Computed values

tetragonal Al2CuTi (I-4m2) by HSEsol (remark: without LO-TO splitting) => highest phonon wavenumber at q = 0 (without LO–TO splitting) 366 1/cm